DFT results

Hf3Ir2Au3 (space group P-62m, #189), Cd_Au center, 1 in every 9 substituted
functional: LDA
remark: doubtful
near-Fermi-level density of states (DOS, window half-width ≈ 0.4 eV): 0.505 states/eV per atom

Pd2Te3 (space group R-3c, #167), S_Te center, 1 in every 18 substituted
functional: PBEsol
near-Fermi-level density of states (DOS, window half-width ≈ 0.4 eV): 0.530 states/eV per atom

Na5H4F (space group C2/m, #12)
functional: HISS
calculated minimum direct band gap: 6.183 eV
harmonic mean of the directional hole effective masses: 1.604 mₑ

WRhPtNi (space group I-4m2, #119), (100) surface plane, 5.7 Å thin film
functional: r²SCAN
workfunction: 4.97 eV

CoPd2 (space group Immm), (001) surface, 12.1 Å film
functional: BLYP
near-Fermi-level density of states (DOS, window half-width ≈ 0.2 eV): 1.112 states/eV per atom
spin polarization near the Fermi level: -78.83 %
highest spin magnetic moment among all atomic sites: 2.012 μB

AsNbO4 (space group P-1, #2), Si_As center, 1 in every 6 substituted
functional: r²SCAN
remark: doubtful: it includes the strain energy of another functional's geometry
ΔE_sub: -1.59 eV

Pt4CoNiCu8 (space group P2/m)
functional: PET-OMat-S (machine-learned potential)
heat of formation: -0.04 eV/atom

Cu2ZrS3 (space group C2/m, #12), (110) surface plane, 10.9 Å thin film
functional: r²SCAN
ionization potential: 5.53 eV

NbMo3As6 (space group Cm), neutral Mo vacancy (next to 6 As, 3 Mo and 2 Nb), 30-atom cell
functional: HSE06
near-Fermi-level density of states (DOS, window half-width ≈ 0.4 eV): 0.300 states/eV per atom

CaV3O8 (space group C2/m, #12), (110) surface plane, 4.7 Å thin film
functional: r2SCAN+rVV10
ionization potential: 6.39 eV

Sc2NiIn (space group P4/mmm, #123), (110) surface plane, 6.7 Å thin film
functional: PBEsol
calculated energy gap: 0.00 eV

FrSbO3 (space group R-3), N substituting for O, 1 in 18
functional: r²SCAN
remark: doubtful: the cell isn't fully relaxed
calculated widest band gap in the vicinity of the Fermi level: 1.745 eV
calculated energy of the lowest unoccupied state relative to the highest occupied state: 1.745 eV

Ni10Al2Se3S (space group Amm2)
functional: LDA
near-Fermi-level density of states (DOS, window half-width ≈ 0.4 eV): 0.562 states/eV per atom

ZrTaC2 (space group Pmmn, #59), (010) surface plane, 9.1 Å thin film
functional: r²SCAN
E_surf: 1.52 J m-2

V5B2P (space group I4/mcm, #140), neutral H_i center, 32-atom host supercell
functional: HSE12s
near-Fermi-level density of states (DOS, window half-width ≈ 0.4 eV): 0.258 states/eV per atom

Ti4Mo3 (space group R-3m, #166), (0001) surface plane, 12.8 Å thin film
functional: r²SCAN
workfunction: 3.95 eV

Ag2SiSeTe2 (space group Cmc2_1, #36)
functional: PBEsol
cell volume per atom: 27.4 A^3/atom

Au2SnBi (space group P-6m2, #187), (11-20) surface plane, 8.9 Å thin film
functional: HISS
workfunction: 4.51 eV

AgCd2AlTe4 (space group I-42m, #121), Bi_Te center, 1 in every 16 substituted
functional: TASK
calculated widest band gap in the vicinity of the Fermi level: 1.105 eV
calculated energy of the lowest unoccupied state relative to the highest occupied state: 0.170 eV

AgInSe2 (space group R-3m, #166), Cu_In center, 1 in every 7 substituted
functional: MS-B86bl
remark: doubtful: it includes the strain energy of another functional's geometry
ΔE_sub: 1.64 eV

AuCu3 (space group I4/mmm), neutral Au vacancy, 32-atom cell
functional: HSE12s
near-Fermi-level density of states (DOS, window half-width ≈ 0.4 eV): 0.234 states/eV per atom

AgCuAl2Te4 (space group I-42m, #121)
functional: HSE06
heat of formation: -0.48 eV/atom

CaAu2AgAl2 (space group P-3m1, #164), (10-10) surface plane, 7.7 Å thin film
functional: r²SCAN
near-Fermi-level density of states (DOS, window half-width ≈ 0.2 eV): 0.341 states/eV per atom

Pb2SnSTe2 (space group P-3m1), N substituting for S, 1 in 4
functional: PET-MAD-S 1.6 (machine-learned potential)
ΔE_sub: 3.15 eV

MgScS2 (space group R-3m, #166)
functional: r2SCAN+D3(BJ)-ATM
cell volume per atom: 17.4 A^3/atom

W2Pt4Ni3, thin (100)-oriented layer, slab thickness of about 8 Å, indexed in the ordered cell, Ni atoms nearest the surface replaced with Pd
functional: HSE03
calculated energy gap: 0.00 eV

VNi2Al3 (space group P4/mmm)
functional: MACE-MPA-0 (machine-learned potential)
G_VRH: 61.55 GPa
Hill Young's modulus E_H: 162.0 GPa
elastic modulus C11: 211.1 GPa
elastic modulus C12: 111.2 GPa
elastic modulus C13: 131.6 GPa
elastic modulus C33: 157.6 GPa

Si4C (space group R-3m, #166), (11-20) surface plane, 5.2 Å thin film
functional: vdW-DF3-opt2
near-Fermi-level density of states (DOS, window half-width ≈ 0.2 eV): 0.193 states/eV per atom

V3Sn (space group P4/mmm, #123)
functional: LDA
near-Fermi-level density of states (DOS, window half-width ≈ 0.4 eV): 1.006 states/eV per atom

Hf3MnN (space group Cmcm, #63)
functional: r²SCAN
cell volume per atom: 15.5 A^3/atom

Rb2MnI6 (space group Fm-3m, #225), neutral I_Mn center, 36-atom host supercell
functional: HSE06
total spin magnetic moment of the cell: 10 μB
highest spin magnetic moment among all atomic sites: 4.222 μB

Ga2GeO5 (space group Pnnm), V substituting for Ge, 1 in 4
functional: CAM-B3LYP
calculated energy of the lowest unoccupied state relative to the highest occupied state: 6.404 eV
total spin magnetic moment of the cell: 1 μB